Computed values

We ran PBE on orthorhombic Ag5CuSn2 in #25 (-2% biaxial strain in the (100) plane) and found that its energy relative to the unstrained structure is 4.553 meV/atom and its avg. in-plane stress (+ = tension) is -2.195 GPa.
When cubic Co7Ge6Ti4 in #229 (at 1.5 GPa) is calculated with PBE, the a is 7.636 Å, the density is 7.755 g/cm3, the mean NN distance is 2.460 Å, the shortest Co–X distance (X in the first shell) is 2.386 Å, the distance from Co to its farthest first-shell neighbor is 2.387 Å and the volumetric change is -0.842 %.
When a free-standing 2D crystal of NbSe2 (-1.2% biaxial strain in its plane) is calculated with r2SCAN, the electron work function is 5.68 eV.
We ran r2SCAN on tetragonal Li2S4SnSr in #121 and found that its minimum optical phonon frequency ω_min at the Γ point (imaginary modes negative) is 100.2 cm⁻¹, its one-third of the trace of the high-frequency dielectric tensor is 4.654, its long-wavelength index of refraction (isotropic average) is 2.157 and its double refraction (ne − no) is -0.027.